First-principles data

Task: estimate the r²SCAN+rVV10 result for the reaction O-H* + MnCp2 → O-Mn(C5H5)* + CpH (first ligand exchange) on hydroxylated α-Al2O3(0001), with 15.3 bridging OH per nm² (1.37 nm² cell).
Answer: r(Mn-O), bond formed, in the product geometry 2.04 Å